We ran hybrid DFT (HSE06) on vanadium incorporated on the Si sublattice in 4H-SiC in P6_3mc, hexagonal (4H polytype, charge -1, spin 1, on the quasi-cubic site of Si, about C3v symmetry, nucleus: Si with 4 C at 1.84 to 1.90 Å, 3.09 Å from the atom with the most spin, mean of 6 alike) (remark: the isotropic part lacks core polarization) and found that its isotropic ²⁹Si hyperfine coupling a is -15.3 MHz and its axial ²⁹Si hyperfine coupling b (A∥ = a + 2b) is -0.93 MHz.

When a substitutional Bi atom neighboring a substitutional Te atom in Si (charge 0, spin 1/2, about C3v symmetry, nucleus: Si with 3 Si at 2.33 to 2.34 Å and 1 Te at 2.58 Å, with the most spin, mean of 3 alike) is calculated with DD-PBE0 on HSE06 geometries (remark: probably depends on the cell's size; the isotropic part lacks core polarization), the isotropic ²⁹Si hyperfine coupling a is -8.15 MHz and the axial ²⁹Si hyperfine coupling b (A∥ = a + 2b) is -9.12 MHz.